formula & symmetry & system & method & remark & result \\
\hline
Na2SeO & P-6m2 & at 5 GPa & HSE06@PBE & - & computed E_gap 1.23 eV \\
tetragonal ordered PbS0.2Te0.8 & I4/mmm, tetragonal & - & PET-OMat-S (machine-learned potential) & - & E_form -0.41 eV atom⁻¹ \\
Sn3Si2GeSe12 & P1 & - & DFT (PBE) & - & computed E_gap 0.98 eV \\
orthorhombic PdPtFeMn & Pmmm, orthorhombic & - & MACE-MPA-0 (machine-learned potential) & not the ground state & atomic volume 14.4 A^3/atom \\